α-AlF3(01-12) at its sixfold site, reaction Al(CH3)2* + F* + CH4(g) → Al(CH3)3* + HF(g) at a top Al atom (originally bonded to 6 F), 1.92 nm² cell by HSE06-D3(BJ)//r2SCAN+rVV10 (remark: not checked against measurements) => energy change on ligand uptake 2.59 eV
reaction ZrI* + H* → Zr* + HI* on Al-terminated D023-ZrAl3(110) by r2SCAN+rVV10//rev-vdW-DF2 (remark: this method puts whole depositions too far uphill) => reaction energy with each species adsorbed separately 2.68 eV
rutile GeO2 [P42/mnm], Fe migration by the interstitial mechanism, path: the lowest for long-range travel along one line, charge +2 by DFT-HSE06 (remark: a change of spin could lower the barrier; the supercell may bias an open shell's anisotropy; not checked against measurements) => ∂Em/∂ε_biax in the (001) plane, tensile strain positive -121 meV/%, strain coefficient of the migration energy under uniaxial tension along [100] -33 meV/%
heterobilayer of PtSSe atop HfS2 obtained from AbC CaB stacking by shifting the upper layer 5/12 of the cell's long diagonal, Se-Pt-S from the bottom, sites lettered from the bottom, anions in capitals, strained to a common lattice, AbC AbC is at 1/3 by r2SCAN+rVV10 (remark: not checked against measurements) => energy difference ΔE from the AbC AbC configuration 10.61 meV per unit cell, interlayer spacing d (between the facing atomic planes) 3.147 Å, potential step ΔV (upper minus lower vacuum) -722.5 mV
ZrSi2 [Cmcm, No. 63], decohesion between adjacent (101) planes, C49 structure, axes c < a < b, a cut that shares one atomic plane's atoms between the two sides, with Si outermost on one side and Zr and Si on the other by RPBE on rescaled r2SCAN geometries (remark: not checked against measurements; may depend on the slab's thickness) => relaxed W_sep (1×1 cell, total for the two surfaces) 2.86 J/m2
Cu diffusion along the coincidence interface of Ru(0001) with Ti(0001), matched at 16:13 surface cells, rotated by 13.9°, Ti strained by 2.2% and 2.2% by RPBE (remark: the same calculation in r2SCAN missed its lab check; an idealized interface) => substitutional Cu energy relative to the most stable Cu site there 0.00 eV
hexagonal GaN, F–Sc defect pair (F_{N}–Sc_{Ga}), net spin 0 μB at charge +2 and 1 μB at charge +1 by DFT-r2SCAN (remark: one charge is never the lowest (negative U); this method missed its lab check) => (+/2+) charge transition level above the VBM 2.12 eV, (+/2+) charge transition level below the CBM 0.24 eV
bixbyite In2O3 [Ia-3], Ga on In's site next to Ga on In's site, charge +1, spin 1/2, on the In site with 6 O at a mean 2.18 Å and the In site with 6 O at a mean 2.19 Å, about C1 symmetry, nucleus: Ga with 5 O at 1.90 to 2.06 Å, part of the defect, 2.75 Å from the atom with the most spin by PBEsol on HSE06 geometries (remark: the sign means little, as η is near 1) => CQ(⁶⁹Ga) 13.1 MHz
amorphous hydrogenated silicon with 10 at.% hydrogen content (simulated as H12Si108), reaction Si-H + CH3OH → Si-OCH3 + H2 of one molecule with one Si-H bond, at one 1.5 Å bond picked as typical, with the attacked Si bonded to H at 1.50, Si at 2.38, Si at 2.39 and Si at 2.41 Å, and the leaving H to 1 Si, with the molecule beside it, before it reacts by r2SCAN+rVV10 (remark: a learned potential made the glass) => leaving-group distance d(Si–H_lg) at the attacked Si 1.50 Å, distance between the attacked Si and the O of the molecule 5.46 Å, O(molecule)–H(transferred) distance 0.97 Å, leaving-H to transferred-H distance 4.17 Å
o-HfO2 [Pca21, No. 29], Si–Ti defect pair (Si_{Hf}–Ti_{Hf}), charge -3, spin 3/2, about C1 symmetry, nucleus: O with 3 Hf at 2.07 to 2.18 Å, 4.56 Å from the atom with the most spin by r2SCAN on HSE06 geometries (remark: a state with opposed spins is lower; the ground state is unsure; the electron may be partly the host's own) => ¹⁷O NQCC 1.58 MHz, net spin within the atom's Voronoi cell 0.032 electrons
4H-SiC [P63mc, No. 186], complex of substitutional vanadium on the Si site and H at an interstitial site, on the hexagonal site of Si, net spin 2 μB at charge 0 and 1 μB at charge -1, in a metastable form at charge 0 by DFT-r2SCAN (remark: a lower electronic state was found; from an extrapolated curve; such values missed their lab check) => Franck–Condon shift dFC in charge state -1, from the geometry of charge state 0 1.53 eV
the aqueous cleavage of the Si-O bond of Si(OH)2-O in the ring Si(OH)2O(SiH2O) (a cluster model of strained SiO2) by water (helped by NH3), 3 further explicit waters, etchant at 1 mol/L, associative path by ωB97M-V/C-PCM//B3LYP-D4 (remark: this method missed its lab check; the change with temperature is unreliable) => log10 of the pseudo-first-order Eyring rate constant per bond in s⁻¹ at 80 °C and 1 mol/L etchant 7.8
InAl7N8 [Cm, No. 8], substitutional Re on the Al site (Re_{Al}), an ordered alloy, on the 4b site with 4 N neighbours at a mean 1.90 Å by DFT-r2SCAN (remark: the spin is unsure) => number of unpaired spins in charge state +4 0.0, number of unpaired spins in charge state +3 1, number of unpaired spins in charge state +2 2, number of unpaired spins in charge state +1 1, number of unpaired spins in charge state 0 0.0, number of unpaired spins in charge state -1 5
gas-phase silyl group transfer between VOCl3 and Si2Cl6 producing VO(SiCl3)Cl2 and SiCl4 by ωB97X-D3(BJ) => d(V-Cl) for the reacting bond of reactant 1 2.12 Å, Mayer's bond order for the reacting vanadium-chlorine bond in the first-listed reactant 1.12, Hirshfeld partial charge on the V atom of the first reactant 0.45 e, silicon-silicon internuclear separation in the reacting bond of the second reactant 2.31 Å, Mayer bond order of the reacting Si–Si bond in the second reactant 0.90, Hirshfeld atomic charge of Si at the reaction center in reactant 2 0.24 e
interstitial C near the interface between nitrided SiO2 and the polar faces of 4H-SiC, 0.6 Å into the amorphous SiO2 from interface 2, the C face, (000-1), of 4H-SiC against nitrided SiO2, bonded to 2 C at charge +2, bonded to 1 C + 3 Si at charge -2 by DFT-r2SCAN (remark: one site in one model; includes a wider rearrangement of the stack; its rebonding leaves an atom further out short of a bond; the defect moves or rebonds away from this site; not converged with the cell's size; the same calculation in HSE06 missed its lab check) => thermodynamic charge-state transition energy (+1/0) measured from the valence band top of 4H-SiC 0.99 eV
InGaZnO4 [P2/m, No. 10], Zn–vacancy defect pair (Zn_{Ga}–Va_{Ga}), with its cations ordered, net spin 2 μB at charge 0 and 1 μB at charge -1 by DFT-r2SCAN (remark: such values missed their lab check) => Franck–Condon shift dFC in charge state 0, from the geometry of charge state -1 0.72 eV, Huang–Rhys factor on the q = 0 potential energy surface, starting from the q = -1 structure 23, effective vibrational energy ħΩ of the charge 0 state along the 0/-1 configuration coordinate 23 meV, Franck–Condon shift dFC in charge state -1, from the geometry of charge state 0 1.36 eV, Huang–Rhys factor on the q = -1 potential energy surface, starting from the q = 0 structure 38, effective vibrational energy ħΩ of the charge -1 state along the 0/-1 configuration coordinate 33 meV